Task: estimate the optB88-vdW//rev-vdW-DF2 result for surface-bound HCOO on the (111) facet of molybdenum (1.2 nm² cell) (remark: lies above a mixture of thinner and denser layers in rev-vdW-DF2).
Answer: adsorbate formation energy, averaged over all adsorbates at 10.0/nm², with respect to H2O(g), CH4(g) and H2(g) 0.56 eV

Q: What does optB88-vdW//rev-vdW-DF2 give for atomic chlorine overlayer on the tungsten (110) surface (1.14 nm² cell)?
A: The E_form per adsorbate (mean, 12.3 nm⁻², Cl2(g) reference) is -2.08 eV and the E_form per adsorbate (mean, 14.1 nm⁻², Cl2(g) reference) is -1.65 eV.